DFT results

Within PBEsol on HSE06 geometries, a Sn-on-Zr substitution in monoclinic ZrO2 (charge +1, spin 1/2, about C1 symmetry, nucleus: Zr with 7 O at 2.04 to 2.25 Å, 2.22 Å from the atom with the most spin) (remark: the isotropic part is numerically unsure by about 3 MHz; the isotropic part lacks core polarization) is found to have a ⁹¹Zr isotropic hyperfine coupling constant of 5.88 MHz.